Calculated properties

- Ru (space group P6₃/mmc), shear plane (112̄0), shear direction [0001], remaining stresses zero: r2SCAN lowest vibrational frequency of a small supercell strained 7% in shear (rigid translations removed, imaginary shown as negative) 3.23 THz, lowest vibrational frequency of a small supercell strained 10.5% in shear (rigid translations removed, imaginary shown as negative) 0.44 THz
- ScN (space group Fm3̄m), shear plane (111), shear direction [112̄], remaining stresses zero: r2SCAN lowest vibrational frequency of a small supercell strained 7% in shear (rigid translations removed, imaginary shown as negative) 2.89 THz
- ZrSi₂ (space group Cmcm), C49, cell axes c < a < b, [010] tensile loading with transverse stresses relaxed to zero: r2SCAN frequency of the softest non-translational phonon mode in a small supercell under 17.5% tensile strain (negative values denote imaginary modes) 2.23 THz
- Au (space group Fm3̄m), shear plane (111), shear direction [11̄0], remaining stresses zero: r2SCAN lowest vibrational frequency of a small supercell strained 7% in shear (rigid translations removed, imaginary shown as negative) 1.06 THz
- CuI (space group F4̄3m), [111] tensile deformation with full transverse and shear relaxation: r2SCAN frequency of the softest non-translational phonon mode in a small supercell under 13.8% tensile strain (negative values denote imaginary modes) 1.05 THz
- Sb2Te3 (space group R-3m), tetradymite structure, in tension along [0001], other stresses relaxed: r2SCAN+rVV10 frequency of the softest non-translational phonon mode in a small supercell under 8.8% tensile strain (negative values denote imaginary modes) 0.81 THz
- W₅Si₃ (space group I4/mcm), W₅Si₃ structure, sheared on the (010) plane in the [001] direction, all other stresses zero: r2SCAN frequency of the softest zone-centre optical mode under 21% shear strain (negative values denote imaginary modes) 2.21 THz
- Ge₃N₄ (space group P6₃/m), β-Si₃N₄-type phase, (011̄0)[0001] slip system, shear with all other strains free to relax: r2SCAN frequency of the softest zone-centre optical mode under 21% shear strain (negative values denote imaginary modes) 3.20 THz